When AuBS2 (P21) is calculated with GW (G0W0@HSE06), the computed band gap is 1.78 eV.
When Ge2AlTaO6 (No. 25) is calculated with AM05, the computed band gap is 1.89 eV.